Simulation summary

crystal	space group	case	method	remark	result
tetragonal Mg2Au4AgZn	P4/mmm, No. 123	-	DFT (PBEsol)	-	density of states within about 0.4 eV of the Fermi level 0.273 states/eV per atom
tetragonal Ru3PtGeSi3(110) slab	P4mm, No. 99	4.2 Å thick layer	DFT (PBEsol)	-	surface energy 1.43 J/m2
triclinic Sn2Ge5Si9	P1, No. 1	gallium atom occupying a tin lattice site (Ga_Sn) (next to 2 Ge and 2 Si), 1-in-4 replacement	hybrid DFT (HSE06)	-	computed widest gap near the Fermi level 0.329 eV; computed gap between filled and empty levels 0.000 eV
orthorhombic RuNi5Al6	Cmmm, No. 65	-	hybrid DFT (HSE06)	-	density of states within about 0.4 eV of the Fermi level 0.315 states/eV per atom
trigonal LaScPt2Ge2(11-20) slab	P-3m1, No. 164	8.7 Å thick layer	DFT (PBEsol)	-	density of states within about 0.2 eV of the Fermi level 0.572 states/eV per atom
triclinic Sn5Ge5Si6	P1, No. 1	aluminum atom occupying a tin lattice site (Al_Sn) (site 1 of 5), 1-in-10 replacement	hybrid DFT (HSE06)	-	computed gap between filled and empty levels 0.000 eV
tetragonal Sc2NiGa	P4/mmm, No. 123	-	PET-OMat-S (machine-learned potential)	-	elastic constant C44 57.69 GPa; Poisson's ratio (Hill average) 0.281; longitudinal speed of sound in a polycrystal 5.459 km/s; transverse speed of sound in a polycrystal 3.015 km/s; elastic Debye temperature 385.7 K
monoclinic H2V2O5(100) slab	C2/m, No. 12	17.9 Å thick layer	DFT (r2SCAN)	-	work function 5.42 eV
HfZrVS6	-	Ta substituting for V in a sheet, 1 in 4	DFT (PBEsol)	-	lattice constant a 6.065 Å; height between the outermost atoms 2.918 Å; mean distance from the doped site to its 6 nearest neighbours 2.445 Å; change in area per atom 1.000 %
In3Ga3PAs5	Cm	Zn substituting for Ga (site 2 of 3), 1 in 9	hybrid DFT (HSE06)	doubtful	substitution energy 0.96 eV
Sc2C3N6	R-3c	Pb substituting for Sc, 1 in 8	TASK	-	net spin moment of the cell 1 μB; largest spin moment on one atom 0.189 μB
tetragonal Ta3V2C5(110) slab	I4/mmm, No. 139	4.3 Å thick layer	DFT (r2SCAN)	doubtful	work function 3.37 eV
monoclinic CsRbNa4Ag6P4	P2/m, No. 10	-	DFT (r2SCAN)	-	mean electron effective mass 0.29 m_e
monoclinic In4PSb3	Cm, No. 8	-	DFT-LDA	-	density of states within about 0.4 eV of the Fermi level 0.073 states/eV per atom
Pt4InP	P4/mmm	-	DFT-LDA	-	density of states within about 0.4 eV of the Fermi level 0.325 states/eV per atom
KCd2F5	Immm	-	hybrid DFT (HSE06)	-	volume 15.0 Å³/atom
monoclinic Ta4W3Mo4(110) slab	C2/m, No. 12	8.9 Å thick layer	hybrid DFT (HSE06)	-	density of states within about 0.2 eV of the Fermi level 0.622 states/eV per atom
orthorhombic Li4CuNCl2(100) slab	Immm, No. 71	3.6 Å thick layer	DFT (r2SCAN)	-	ionization energy 4.57 eV
tetragonal InAl3As4	P-4m2, No. 115	neutral indium-on-arsenic antisite (In_As) (site 2 of 5), relative to the pure elements, supercell of 32 atoms	PET-MAD-S 1.6 (machine-learned potential)	-	formation energy 2.93 eV
monoclinic Sn2O3	C2/m, No. 12	neutral missing tin atom (V_Sn) (3-fold site), O-rich environment, 30 atoms per supercell	optB88-vdW	doubtful: it includes the strain energy of another functional's geometry	formation energy 0.03 eV
VPd2Cu	Cmmm	-	DFT (PBEsol)	-	volume 13.3 Å³/atom
Rb2RhF6	P-3m1	(11-20) surface, 5.9 Å film	DFT (r2SCAN)	-	electron affinity 5.37 eV
Zr2InN MAX phase	-	tungsten atom occupying a zirconium lattice site (W_Zr), x_W = 25%	AM05	-	density of states within about 0.4 eV of the Fermi level 0.467 states/eV per atom
rhombohedral Pd3Ni3In14	R3m, No. 160	cobalt atom occupying a nickel lattice site (Co_Ni), 1-in-6 replacement	DFT (PBEsol)	-	density of states within about 0.4 eV of the Fermi level 0.314 states/eV per atom